Computed values

[PBEsol ΔSCF on r2SCAN+rVV10 geometries] O-covered Mo(110) (0.50 ML, threefold sites, 2×1), surface Mo atom (bonded to O and 10 Mo, and to F of the adsorbate; 1.1 Å below the adsorbate-free surface's top heavy atom; one of 2 alike) beside intact adsorbed WF6, surface concentration Γ = 0.89 nm⁻² (remark: its lab check passed, but had no case like this): core-level Mo 3d5/2 binding energy (from the Fermi level, calibrated to one measured line) = 228.08 eV, core-level Mo 3d5/2 binding-energy shift (relative to the substrate's own line) = 0.19 eV